Computed values

Within rev-vdW-DF2, AlH3Cl adspecies on the Al termination of NiAl(100) is found to have a shortest bond between an Al atom of the adsorbate and an Al atom of the surface of 2.64 Å, a smallest bond length between H of the adsorbate and Al of the surface of 1.67 Å, an Al–Cl bond length in the adsorbate of 2.12 Å and a longest Al–H bond in the adsorbed species of 1.88 Å.
Within HSE06 on r2SCAN geometries, a Zn atom (bonded to 4 O; 2.41 Å from the defect) at an O vacancy holding one H (charge +1; as H on metal; the missing O was bonded to 1 Ga and 3 Zn; nearest metals Zn at 1.8 Å, Zn at 1.9 Å, Zn at 2.8 Å, Ga at 3.0 Å and Zn at 3.2 Å) in amorphous Ga-Zn mixed oxide with a molar Ga-to-Zn ratio of 1:2 (remark: such values missed their lab check; a learned potential made the glass; includes a lasting rearrangement of the glass) is found to have a ⁶⁷Zn quadrupole coupling C_Q (eQV_zz/h) of 43.7 MHz.
Within dielectric-dependent range-separated hybrid r2SCAN, CO on S's site in free-standing monolayer 1T-HfS2 (remark: the same atoms are lower as another defect; a charge is only barely stable; such values missed their lab check) is found to have a (-1/0) thermodynamic transition level above the valence band edge of 2.00 eV, a (-1/0) thermodynamic transition level below the conduction band edge of 1.06 eV and a Fermi-level position of the 0/-1 charge-state transition, with the vacuum level as zero of -5.50 eV.
The (N_O + C_O) complex in monoclinic zirconium(IV) oxide [P21/c, #14] (charge 0, spin 1/2, on the O site with 4 Zr at a mean 2.21 Å and the O site with 3 Zr at a mean 2.09 Å, about C1 symmetry, nucleus: Zr with 6 O at 2.07 to 2.31 Å and 1 C at 2.41 Å, 3.69 Å from the atom with the most spin) was studied in PBEsol on HSE06 geometries (remark: this charge is never the stable one; the sign means little, as η is near 1), where its ⁹¹Zr quadrupole coupling constant CQ equals -33.9 MHz.
an isolated Co adatom on Ru(0001) under 1.5% biaxial compressive strain was studied in r2SCAN+rVV10 (remark: this method missed its lab check on metal adatoms), where its adsorption energy referenced to the isolated gas-phase atom (negative if bound) equals -3.973 eV.
Within r2SCAN+rVV10//rev-vdW-DF2, the reaction AlH(CH3)2* → AlH(CH3)* + CH3* on Al/Sc-terminated Al3Sc(111) precovered with 3.0 (Cp) per nm² (2.03 nm² of surface per periodic cell) (remark: this method puts whole depositions too far uphill; the surface itself rearranges; may include a further rebuilding of the surface) is found to have a reaction energy with each species adsorbed separately of -0.29 eV.
The band of the antisymmetric Si-O stretch of O bonded to C and Si (mixed with the O-C stretch of CH3 bonded to O; one mode per cell) at the reacting site after the step Si-H* + SiPh(OMe)3 → Si-SiPh(OMe)2* + MeOH on Si(100)-(2×1), with one H on each dimer atom (1.2 nm² cell) was studied in GGA-PBEsol (remark: the product may have lower forms), where its harmonic vibrational frequency equals 791 cm-1.
Within r2SCAN on r2SCAN+rVV10 geometries, a C atom (bonded to 3 H and Al; C-Al 1.98 Å) of intact adsorbed AlMe3 on clean m-HfO2(001) (surface concentration Γ = 0.95 nm⁻²) (remark: the surface is metastable, as it has a lower form; at best metastable, as a reacted form is lower) is found to have a ground-state Bader charge of C of -0.67 e, an atoms-in-molecules (AIM) charge on C with the core vacancy present and its charge counted of -1.36 e and an increase in the adsorbate's Bader electron population with the core hole (an overestimate of the charge transfer) of 0.12.